orthorhombic SnSi5 (Imm2), under biaxial strain of -2% in the (001) plane / GFN1-xTB (tight binding) / energy relative to the unstrained cell 7.170 meV/atom / mean in-plane stress, positive in tension -2.477 GPa
trigonal GaAlAsSb (P3m1), under biaxial strain of +2% in the (0001) plane / DFT-PBEsol / energy relative to the unstrained cell 8.422 meV/atom / mean in-plane stress, positive in tension 2.611 GPa
HfZrW4 (F-43m), +4.5% biaxial strain in the (001) plane, other dimensions held / MACE-MPA-0 (machine-learned potential) / energy relative to the unstrained cell 108.4 meV/atom / mean in-plane stress, positive in tension 18.50 GPa
hexagonal ScNi5 (P6/mmm), [0001] axis strained uniaxially by -0.8% / PET-OMat-S (machine-learned potential) / energy relative to the unstrained cell 0.715 meV/atom / uniaxial stress, positive in tension -2.216 GPa
rhombohedral Zn2Cd2SeTe3 (R3m), under biaxial strain of -3.6% in the (0001) plane / r2SCAN+D4 / energy relative to the unstrained cell 22.89 meV/atom / mean in-plane stress, positive in tension -3.549 GPa
tetragonal Ti2NbW3Al10 (P4mm), under biaxial strain of +3% in the (110) plane / PET-OMAD-S (machine-learned potential) / energy relative to the unstrained cell 26.03 meV/atom / mean in-plane stress, positive in tension 8.577 GPa
Mg2Zn3S4Se (R3m), +1.5% biaxial strain in the (0001) plane / PET-MAD-S 1.6 (machine-learned potential) / energy relative to the unstrained cell 3.627 meV/atom / mean in-plane stress, positive in tension 1.770 GPa
AlIn5As6 (Cm), +2% uniaxial strain along [010] / PBE+D3(BJ) / energy relative to the unstrained cell 2.344 meV/atom / uniaxial stress, positive in tension 1.381 GPa
BaCu3O4 (Cmmm), +1% biaxial strain in the (001) plane / PET-OMat-S (machine-learned potential) / energy relative to the unstrained cell 2.913 meV/atom / mean in-plane stress, positive in tension 2.963 GPa
monoclinic Sn2GeSiO8 (P2/m), under biaxial strain of +1.5% in the (001) plane / MACE-MPA-0 (machine-learned potential) / energy relative to the unstrained cell 4.660 meV/atom / mean in-plane stress, positive in tension 4.598 GPa
orthorhombic Ga2AlAs3 (Imm2), under biaxial strain of -2% in the (001) plane / SevenNet-l3i5 (machine-learned potential) / energy relative to the unstrained cell 5.060 meV/atom / mean in-plane stress, positive in tension -1.709 GPa
tetragonal WN (I4/mmm), under biaxial strain of +2.4% in the (001) plane / PET-OMAD-S (machine-learned potential) / energy relative to the unstrained cell 26.80 meV/atom / mean in-plane stress, positive in tension 14.35 GPa
Ta2WMoC4 (Amm2), -3% biaxial strain in the (010) plane / PET-OMat-S (machine-learned potential) / energy relative to the unstrained cell 43.92 meV/atom / mean in-plane stress, positive in tension -22.23 GPa
hexagonal MoSeTe (P-6m2), under biaxial strain of -2% in the (0001) plane / rev-vdW-DF2 (remark: doubtful) / energy relative to the unstrained cell 10.96 meV/atom
rock-salt HfN, under biaxial strain of +2.4% in the (111) plane / DFT-PBE (remark: doubtful) / energy relative to the unstrained cell 17.19 meV/atom
orthorhombic IrHf2NbO8 (Cmm2), [100] axis strained uniaxially by -1.2% / PET-OMat-S (machine-learned potential) / energy relative to the unstrained cell 2.203 meV/atom / uniaxial stress, positive in tension -4.796 GPa
triclinic BPO4 (P1), under biaxial strain of -1% in the (001) plane / PET-MAD-S 1.6 (machine-learned potential) / energy relative to the unstrained cell 1.053 meV/atom / mean in-plane stress, positive in tension -1.710 GPa
CdZnSeTe (P3m1), +0.8% uniaxial strain along [11-20] / SevenNet-0 (machine-learned potential) / energy relative to the unstrained cell 0.207 meV/atom / uniaxial stress, positive in tension 0.280 GPa
orthorhombic CoNiGe2 (Pmc21), [010] axis strained uniaxially by +1% / MACE-MPA-0 (machine-learned potential) / energy relative to the unstrained cell 0.387 meV/atom / uniaxial stress, positive in tension 0.938 GPa
tetragonal Zr3GeO8 (I-42m), under biaxial strain of -0.8% in the (001) plane / PET-OMat-S (machine-learned potential) / energy relative to the unstrained cell 2.090 meV/atom / mean in-plane stress, positive in tension -3.736 GPa
GaAlNP (P3m1), -2% biaxial strain in the (10-10) plane / DFT (LDA) / energy relative to the unstrained cell 8.281 meV/atom / mean in-plane stress, positive in tension -4.539 GPa
CsLaAl2Ge2 (Pmm2), +2.4% biaxial strain in the (001) plane, other dimensions held / DFT-PBE (remark: doubtful) / energy relative to the unstrained cell 9.000 meV/atom
monoclinic Zr4Hf3N7 (C2/m), under biaxial strain of +1% in the (001) plane / MACE-MPA-0 (machine-learned potential) / energy relative to the unstrained cell 3.139 meV/atom / mean in-plane stress, positive in tension 4.163 GPa
zinc-blende InSb, under biaxial strain of +1% in the (111) plane / DFT-PBEsol / energy relative to the unstrained cell 1.451 meV/atom / mean in-plane stress, positive in tension 0.833 GPa
SnGeO2, freestanding sheet, uniaxially strained by +1.2% along a shortest lattice vector / MACE-MPA-0 (machine-learned potential) / energy relative to the unstrained cell 0.342 meV/atom / uniaxial stress, positive in tension 0.271 N/m
rhombohedral ScInN2 (R-3m), under biaxial strain of -3.6% in the (0001) plane / PET-OMat-S (machine-learned potential) / energy relative to the unstrained cell 42.13 meV/atom / mean in-plane stress, positive in tension -16.18 GPa
MgCdZn2O4 (Pm), +2% uniaxial strain along [001] / MACE-MPA-0 (machine-learned potential) / energy relative to the unstrained cell 1.600 meV/atom / uniaxial stress, positive in tension 1.953 GPa
orthorhombic HfTiNb2N4 (Pmm2), under biaxial strain of +0.75% in the (001) plane / PET-MAD-S 1.6 (machine-learned potential) / energy relative to the unstrained cell 1.661 meV/atom / mean in-plane stress, positive in tension 3.270 GPa
rhombohedral Al2O3 (R-3), under biaxial strain of +0.8% in the (0001) plane / DFT-PBEsol / energy relative to the unstrained cell 1.828 meV/atom / mean in-plane stress, positive in tension 4.270 GPa
PbSnSeTe (P4/mmm), -2% biaxial strain in the (001) plane / revTPSS / energy relative to the unstrained cell 10.79 meV/atom / mean in-plane stress, positive in tension -2.984 GPa
cubic Be2C (Fm-3m), (110) plane strained biaxially by +2.4%, remaining dimensions unchanged / DFT (LDA) / energy relative to the unstrained cell 11.72 meV/atom / mean in-plane stress, positive in tension 12.82 GPa
monoclinic MgZnO2 (Cm), [010] axis strained uniaxially by -2.4% / DFT-PBEsol / energy relative to the unstrained cell 2.751 meV/atom / uniaxial stress, positive in tension -3.035 GPa